First-principles data

1. Fe8Rh7Ag (Pm-3m), double counting: fixed, bands: r2scan, kelvin: 600: r2SCAN+DMFT at 600 K with a fixed double counting, paramagnetic PM-state E_gap (DMFT) 0.0 eV, largest long-lived local moment of the paramagnet along a single axis from dynamical mean-field theory 2.78 μB, largest equal-time local moment ⟨m_z²⟩^(1/2) from dynamical mean-field theory (DMFT) 2.95 μB
2. Ti2Mn3Ge (P63/mmc), double counting: fixed, bands: pbesol, kelvin: 600: PBEsol+DMFT at 600 K with a fixed double counting, paramagnetic PM-state E_gap (DMFT) 0.0 eV, m*/m_band (DMFT) 2.15, electronic specific heat coefficient γ per formula unit from dynamical mean-field theory 34.5 mJ/(mol K²), largest long-lived local moment of the paramagnet along a single axis from dynamical mean-field theory 1.07 μB, largest equal-time local moment ⟨m_z²⟩^(1/2) from dynamical mean-field theory (DMFT) 2.31 μB
3. Fe4GeSi (P3m1), double counting: fixed, bands: pbesol, kelvin: 600: PBEsol+DMFT at 600 K with a fixed double counting, paramagnetic PM-state E_gap (DMFT) 0.0 eV, largest long-lived local moment of the paramagnet along a single axis from dynamical mean-field theory 2.35 μB, largest equal-time local moment ⟨m_z²⟩^(1/2) from dynamical mean-field theory (DMFT) 2.61 μB
4. MnPtSi2 (P21/m), double counting: fixed, bands: pbesol, kelvin: 600: PBEsol+DMFT at 600 K with a fixed double counting, paramagnetic PM-state E_gap (DMFT) 0.0 eV, m*/m_band (DMFT) 1.80, electronic specific heat coefficient γ per formula unit from dynamical mean-field theory 12.3 mJ/(mol K²), largest long-lived local moment of the paramagnet along a single axis from dynamical mean-field theory 0.80 μB, largest equal-time local moment ⟨m_z²⟩^(1/2) from dynamical mean-field theory (DMFT) 2.02 μB
5. calcium nickel nitride (P42/mmc), double counting: fixed, bands: pbesol, kelvin: 600: PBEsol+DMFT at 600 K with a fixed double counting, paramagnetic PM-state E_gap (DMFT) 0.0 eV, m*/m_band (DMFT) 1.73, electronic specific heat coefficient γ per formula unit from dynamical mean-field theory 5.9 mJ/(mol K²), largest long-lived local moment of the paramagnet along a single axis from dynamical mean-field theory 0.24 μB
6. Hf3VRu8Ge4 (Pm-3m), double counting: fixed, bands: r2scan, kelvin: 600: r2SCAN+DMFT at 600 K with a fixed double counting, paramagnetic PM-state E_gap (DMFT) 0.0 eV, largest long-lived local moment of the paramagnet along a single axis from dynamical mean-field theory 0.87 μB, largest equal-time local moment ⟨m_z²⟩^(1/2) from dynamical mean-field theory (DMFT) 1.87 μB
7. VMo2Ge2 (P4/mbm), double counting: fixed, bands: r2scan, kelvin: 600: r2SCAN+DMFT at 600 K with a fixed double counting, paramagnetic PM-state E_gap (DMFT) 0.0 eV, m*/m_band (DMFT) 1.34, electronic specific heat coefficient γ per formula unit from dynamical mean-field theory 14.1 mJ/(mol K²), largest long-lived local moment of the paramagnet along a single axis from dynamical mean-field theory 0.54 μB, largest equal-time local moment ⟨m_z²⟩^(1/2) from dynamical mean-field theory (DMFT) 1.98 μB
8. La3V4O12 (Pm), double counting: fixed, bands: r2scan, kelvin: 600: r2SCAN+DMFT at 600 K with a fixed double counting, paramagnetic PM-state E_gap (DMFT) 0.0 eV, largest long-lived local moment of the paramagnet along a single axis from dynamical mean-field theory 0.62 μB, largest equal-time local moment ⟨m_z²⟩^(1/2) from dynamical mean-field theory (DMFT) 1.68 μB
9. V6Fe3B (Cmcm), double counting: fixed, bands: r2scan, kelvin: 600: r2SCAN+DMFT at 600 K with a fixed double counting, paramagnetic PM-state E_gap (DMFT) 0.0 eV, largest long-lived local moment of the paramagnet along a single axis from dynamical mean-field theory 1.01 μB, largest equal-time local moment ⟨m_z²⟩^(1/2) from dynamical mean-field theory (DMFT) 1.98 μB
10. YFe4Si2 (Pnnm), double counting: fixed, bands: r2scan, kelvin: 600: r2SCAN+DMFT at 600 K with a fixed double counting, paramagnetic PM-state E_gap (DMFT) 0.0 eV, largest long-lived local moment of the paramagnet along a single axis from dynamical mean-field theory 0.67 μB, largest equal-time local moment ⟨m_z²⟩^(1/2) from dynamical mean-field theory (DMFT) 1.87 μB
11. L10 NiCu, double counting: fixed, kelvin: 600: PBEsol+DMFT at 600 K with a fixed double counting, paramagnetic PM-state E_gap (DMFT) 0.0 eV, m*/m_band (DMFT) 1.80, electronic specific heat coefficient γ per formula unit from dynamical mean-field theory 8.0 mJ/(mol K²), largest long-lived local moment of the paramagnet along a single axis from dynamical mean-field theory 0.20 μB, largest equal-time local moment ⟨m_z²⟩^(1/2) from dynamical mean-field theory (DMFT) 0.99 μB
12. LuCr2Zn4 (I4/mmm), double counting: fixed, bands: r2scan, kelvin: 600: r2SCAN+DMFT at 600 K with a fixed double counting, paramagnetic PM-state E_gap (DMFT) 0.0 eV, largest long-lived local moment of the paramagnet along a single axis from dynamical mean-field theory 1.72 μB, largest equal-time local moment ⟨m_z²⟩^(1/2) from dynamical mean-field theory (DMFT) 2.64 μB
13. YTh3Cr8Al6C6 (Cm), double counting: fixed, bands: pbesol, kelvin: 600: PBEsol+DMFT at 600 K with a fixed double counting, paramagnetic PM-state E_gap (DMFT) 0.0 eV, m*/m_band (DMFT) 1.80, electronic specific heat coefficient γ per formula unit from dynamical mean-field theory 98.0 mJ/(mol K²), largest long-lived local moment of the paramagnet along a single axis from dynamical mean-field theory 0.84 μB, largest equal-time local moment ⟨m_z²⟩^(1/2) from dynamical mean-field theory (DMFT) 2.18 μB
14. VPd2 (Immm), double counting: fixed, bands: r2scan, kelvin: 600: r2SCAN+DMFT at 600 K with a fixed double counting, paramagnetic PM-state E_gap (DMFT) 0.0 eV, m*/m_band (DMFT) 1.40, largest long-lived local moment of the paramagnet along a single axis from dynamical mean-field theory 0.50 μB, largest equal-time local moment ⟨m_z²⟩^(1/2) from dynamical mean-field theory (DMFT) 2.03 μB
15. Ta3V5Ru16ZnSi7 (I-4m2), double counting: fixed, bands: r2scan, kelvin: 600: r2SCAN+DMFT at 600 K with a fixed double counting, paramagnetic PM-state E_gap (DMFT) 0.0 eV, largest long-lived local moment of the paramagnet along a single axis from dynamical mean-field theory 0.92 μB, largest equal-time local moment ⟨m_z²⟩^(1/2) from dynamical mean-field theory (DMFT) 1.96 μB
16. V2Pd2Pt (Immm): PBEsol+DMFT at 600 K with a fixed double counting, paramagnetic PM-state E_gap (DMFT) 0.0 eV, m*/m_band (DMFT) 1.54, electronic specific heat coefficient γ per formula unit from dynamical mean-field theory 20.3 mJ/(mol K²), largest equal-time local moment ⟨m_z²⟩^(1/2) from dynamical mean-field theory (DMFT) 2.07 μB, largest long-lived local moment of the paramagnet along a single axis from dynamical mean-field theory 0.68 μB